First-principles data

r²SCAN+rVV10 gives the (0001) surface of TiS2 [R-3m] a surface energy γ of 0.11 J m⁻².